Computed values

[r2SCAN+rVV10//rev-vdW-DF2] dissociation step CH3C(ad) → CH3(ad) + C(ad) on β-Mo2N(001) with mixed Mo/N termination (remark: not checked against measurements): reaction energy relative to isolated adsorbed species, without coadsorbate interactions = -0.21 eV
[RPBE//r2SCAN+rVV10] Si(111), with one H on each top Si atom, etch step (*Si)SiHF2 → *SiF + SiHF(g) (SiHF leaving), 1.15 nm² cell (remark: r2SCAN+rVV10 missed its lab check on desorption): reaction energy to the separated products = 2.25 eV
[r2SCAN+rVV10] phosphosilicate glass with one P to eight Si (modelled as Si32P4O74), reaction P-O + HF → P-F + H-O of one molecule with one P-O bond, at one 1.56 Å bond picked as typical, with the attacked P bonded to 4 O, and the leaving O to 1 P and 1 Si at an angle of 143° to the bond (remark: barely checked against measurements; the glass is a bond-switching model; other bonds change too; probably about 0.2 eV too low, to judge by coupled cluster on molecules; the highest of 3 saddles; the H passes by way of another atom; a higher saddle may lie on the way): transition state energy ETS (referenced to the free gas and pristine glass) = 0.84 eV, transition-state energy above the molecule's lowest state beside the bond = 1.49 eV
[r2SCAN+rVV10] a free-standing (111) film of 5 cation layers cut from polar orthorhombic (Pca21) ZrO2, polar axis c, with 3 HCl taken up on each face per 46 Å² cell (remark: not checked against measurements; it may have no barrier to the lower form; only metastable): mean bond length of oxygen with 4 cation neighbours on the negatively polarised face = 2.22 Å, avg. O Bader charge (bound to 4 cations, negative polar face) = -1.34 e, average M–(μ_2-OH) bond length at the P− surface = 2.15 Å, average net Bader charge of 2-fold cation-coordinated OH at the negative polar surface = -0.69 e, mean metal–H2O distance for H2O bonded to 1 metal atom at the negative polar face = 2.21 Å, mean atoms-in-molecules (AIM) charge of H2O linked to 1 cation on the negatively poled face = 0.01 e
[scalar-relativistic LDA] F + Pb system (two neutral atoms in free space), lowest electronic state found, relative to the separated-atom limit (remark: not checked against measurements): pair potential V(r) at r = 0.6 Å = 639.1 eV, pair potential V(r) at r = 0.7 Å = 372.0 eV, pair potential V(r) at r = 0.8 Å = 224.9 eV
[LAK with a full core hole on r2SCAN geometries] am-InGaZnO4, O atom (neighbours Ga at 1.93 Å (which has 5 O), Zn at 2.15 Å (4 O), In at 2.23 Å (6 O), In at 2.23 Å (4 O); 2.47 Å from the defect) at an O vacancy (charge +2; the missing O was bonded to 1 In, 1 Ga and 1 Zn; nearest metals Ga at 2.1 Å, Zn at 2.1 Å, In at 2.5 Å, Ga at 3.0 Å and Zn at 3.4 Å), broadening width 1 eV, energies corrected to reproduce the experimental peak in ZnO (remark: such values missed their lab check; a learned potential made the glass): photon energy at which the O K-edge absorption cross section first reaches 0.25 Mb = 531.72 eV, centroid energy of the O K-edge absorption spectrum between 528 and 548 eV = 538.40 eV, photon energy of the 1st of 4 absorption maxima at the oxygen K edge = 533.2 eV, E_peak (O K-edge XAS, 2nd of 4 peaks) = 535.0 eV, O K-edge photoabsorption peak location (no. 3 of 4) = 540.2 eV, photon energy of the 4th of 4 absorption maxima at the oxygen K edge = 544.7 eV
[a collision-limit estimate on ωB97M(2)//PBE0-D3(BJ)] gas-phase reaction MgCp(OMe) → MgCp + OMe (remark: not checked against measurements): log10 of an upper bound on the high-pressure rate constant in s⁻¹ at 200 °C = -24.1, log10 of an upper bound on the high-pressure rate constant in s⁻¹ at 300 °C = -16.6, log10 of an upper bound on the high-pressure rate constant in s⁻¹ at 400 °C = -11.4
[transition-state theory on optB88-vdW//r2SCAN+rVV10] amorphous HfO2 surface bearing 6.7 OH groups per nm², reaction [C4H9S]* + Hf(NEtMe)4 → NEtMe* + [C4H9S]Hf(NEtMe)3 (Hf(NEtMe)4 = tetrakis(ethylmethylamido)hafnium) at a full inhibitor layer of butanethiol (bound by BuSH + OH* → C4H9S* + H2O; 3.3 per nm²), less one molecule per cell,, cell footprint 1.19 nm², gas pressure set to 10 Pa (remark: not checked against measurements; an unconfirmed saddle; one patch of a glass that a learned potential made; the separated products may be too high; with estimated vibrations): log₁₀ of the net reaction rate per surface site (s⁻¹) at 150 °C, side reactions ignored = -15.1, log₁₀ of the net reaction rate per surface site (s⁻¹) at 250 °C, side reactions ignored = -11.6, log₁₀ of the net reaction rate per surface site (s⁻¹) at 350 °C, side reactions ignored = -9.4
[PBEsol ΔSCF on r2SCAN+rVV10 geometries] H-terminated Si0.5Ge0.5(100)-(2×1) (one H per dimer atom), surface Si atom (bonded to 2 Si and Ge, and to O of the adsorbate; 1.4 Å below the adsorbate-free surface's top heavy atom) beside reacted O2 (inserted into a surface Si-Si bond), surface coverage 0.82 nm⁻² (remark: one random arrangement of the alloy; other products may be lower): BE(Si 2p3/2) relative to E_vac of the surface prior to adsorption (single-line experimental calibration) = 104.74 eV, Si 2p3/2 binding energy shift relative to the substrate peak = 0.66 eV
[r2SCAN ΔSCF] wurtzite AlN, H interstitial defect (H_i), charge +1, atom: N with 1 H at 1.01 Å and 3 Al at 1.90 Å, 1.0 Å from the defect (remark: such values missed their lab check): N 1s core-level shift relative to the perfect crystal = 1.62 eV, initial-state contribution to the N 1s core-level shift relative to the perfect crystal = 1.29 eV, ΔEB(N 1s) due to final-state effects (vs. the pristine host) = 0.33 eV
[r2SCAN] titanium silicide TiSi2 (Fddd), Mg in solid solution, chemical potentials bounded by the elemental phases or spontaneous vacancy formation, competing compounds not considered (remark: this method missed its lab check): activation energy for Si-vacancy-mediated diffusion at equilibrium under Ti-rich conditions, referenced to the most stable site = 2.33 eV, activation energy for Si-vacancy-mediated diffusion at equilibrium under Si-rich conditions, referenced to the most stable site = 3.21 eV
[transition-state theory on rev-vdW-DF2//r2SCAN+rVV10] bare Ru(0001), reaction SiH2(NEt2)2 → C8H21N2Si* + H* (by C-H scission; SiH2(NEt2)2 = bis(diethylamino)silane) at a full inhibitor layer of (dimethylamino)trimethylsilane (bound by SiMe3(NMe2) → SiC5H14N* + ½ H2; 1.9 per nm²), 1.57 nm² cell, gas at 10 Pa (remark: not checked against measurements; an unconfirmed saddle; assumes that the H is carried off; the inhibitors move aside, over an unknown barrier; with estimated vibrations): log₁₀ of the net reaction rate per surface site (s⁻¹) at 150 °C, side reactions ignored = -7.5, log₁₀ of the net reaction rate per surface site (s⁻¹) at 250 °C, side reactions ignored = -6.7, log₁₀ of the net reaction rate per surface site (s⁻¹) at 350 °C, side reactions ignored = -6.2
[a mean-field microkinetic model on optB88-vdW//rev-vdW-DF2 (worse than guessing on published processes)] Rh thermal ALD on Rh(111) with Rh(acac)(CO)2 as the precursor and CH3CH(CH3)OH as the co-reactant, doses: 10 Pa for 2 s then 100 Pa for 10 s, with 5 s purges, acac: acetylacetonate (remark: this model missed its lab check; the model has no sink for the precursor's carbon, so any that stays limits growth; saturation is unsure, as dense layers rebuild the surface; unlimited, CVD-like growth from an endless supply of gas, with solid C favoured): net Rh growth per cycle at 200 °C = 0.33 atoms/nm², net Rh growth per cycle at 300 °C = 22 atoms/nm², net Rh growth per cycle at 400 °C = 510 atoms/nm²
[r2SCAN+rVV10//rev-vdW-DF2] SiH adlayer on Mo/Si-terminated t-MoSi2(110), in-plane cell area 1.25 nm² (remark: not checked against measurements): average formation energy per adsorbed species at 0.8 per square nanometre, relative to SiH4 and H2 in the gas phase = -0.79 eV, average formation energy per adsorbed species at 2.4 per square nanometre, relative to SiH4 and H2 in the gas phase = -0.65 eV, average formation energy per adsorbed species at 5.6 per square nanometre, relative to SiH4 and H2 in the gas phase = -0.63 eV, average formation energy per adsorbed species at 8.0 per square nanometre, relative to SiH4 and H2 in the gas phase = -0.61 eV, average formation energy per adsorbed species at 12.0 per square nanometre, relative to SiH4 and H2 in the gas phase = -0.50 eV, average formation energy per adsorbed species at 12.8 per square nanometre, relative to SiH4 and H2 in the gas phase = -0.40 eV
[a mean-field microkinetic model on optB88-vdW//rev-vdW-DF2 (worse than guessing on published processes)] thermal ALD of NiSi on Ni/Si-terminated NiSi(111) from Ni(dmap)2, then SiCl4, then H2, doses: 10 Pa for 2 s then 100 Pa for 10 s then 100 Pa for 10 s, with 5 s purges, dmap: 1-dimethylamino-2-propoxide (remark: this model missed its lab check; the precursor already loosens a ligand as it lands; the model has no sink for the precursor's carbon, so any that stays limits growth; saturation is unsure, as dense layers rebuild the surface; no growth of NiSi, with solid SiO2 favoured; that may be false, as this functional puts deposition too far uphill): net Ni growth per cycle at 100 °C = 0.00 atoms/nm², net Si growth per cycle at 100 °C = 0.00 atoms/nm²
[r2SCAN+rVV10//rev-vdW-DF2] CO* decomposition to C* and O* over carbon-covered Ir(111) (3.9 C adatoms per nm²), in-plane cell area 1.03 nm² (remark: the same calculation in rev-vdW-DF2 missed its lab check on clean surfaces' barriers; the barrier may be too high, as the path starts above the reactants' lowest state; the search may have missed a lower arrangement of the layer): barrier height from the adsorbed reactant to the transition state = 4.04 eV, transition-state energy relative to the separately adsorbed products = 1.67 eV, energy of the activated complex relative to the reactant in the gas phase = 1.77 eV, transition-state destabilisation relative to the clean surface, both energies referenced to the gas (positive = less stable) = 0.95 eV
[PBE0-D3(BJ)//ωB97X-D3(BJ)] gas-phase dissociation TeEt2 → TeEt + C2H5 (remark: not checked against measurements): D_0 = 2.10 eV
[RPBE] Ta(110) with adsorbed OH and no other surface species or termination layer, molecularly adsorbed at 0.81 per nm² (remark: at best metastable, as a reacted form is lower in r2SCAN+rVV10): shortest bond from adsorbate O to surface Ta = 2.24 Å
[transition-state theory on r2SCAN-D4//PBE0-D3(BJ)] gas-phase reaction Ru(Me-amd)2 + H2O → Ru(OH)(Me-amd) + HMe-amd, Me-amd: N,N'-dimethylacetamidinato (remark: not checked against measurements; the saddle lies below the separated products; the barrier from the reactants' complex may be much higher): log10(k_obs/s⁻¹) under pseudo-first-order conditions, 100 Pa co-reactant, 200 °C = -3.8, log10(k_obs/s⁻¹) under pseudo-first-order conditions, 100 Pa co-reactant, 300 °C = -1.5, log10(k_obs/s⁻¹) under pseudo-first-order conditions, 100 Pa co-reactant, 400 °C = 0.1
[CCSD(T)//ωB97X-D3(BJ)] the gas-phase dissociative ionization e⁻ + ZnEt(nPr) → ZnEt⁺ + nPr + 2 e⁻ (remark: not checked against measurements): 0 K thermochemical limit for the reaction = 9.95 eV
[ωB97M-V//ωB97X-D3(BJ)] formation of the Sb(OH)2⁻ product ion from gas-phase Sb(OH)3⁻ by OH loss (remark: not checked against measurements): fragmentation energy at 0 K = 2.94 eV
[HSE06 (partly with r2SCAN force constants) + T-matrix and Boltzmann transport] BN (F-43m), P interstitial defect (P_i), q = +1, n_def = 1 × 10²⁰ cm⁻³, no scattering by free carriers (remark: the same calculation in r2SCAN missed its lab check on dopants that give free carriers; the defect's scattering is probably a little low): relative lowering of the 300 K lattice thermal conductivity = 71 %, extra thermal resistivity at room temperature = 2.7 m K/kW
[r2SCAN+rVV10] polar Pca2₁ phase of ZrO2 with 3.12 cat.% Lu and 3.12 cat.% Ta, fully relaxed, single Zr30LuTaO64 SQS: cell volume normalized per cation site = 33.89 Å³, mean polar off-site displacement of the anion sublattice from fluorite = 0.287 Å
[r2SCAN] Σ3 (111)[1-10] symmetric tilt grain boundary in fcc Cu, mode I loading normal to the GB, 0 K, lateral lattice clamped, bicrystal with 12 sites, narrowest span 2.5 Å, interboundary distance 12 Å, 450 eV cutoff (remark: not checked against measurements; usually a few % past an instability): theoretical tensile strength (peak normal stress) = 24.7 GPa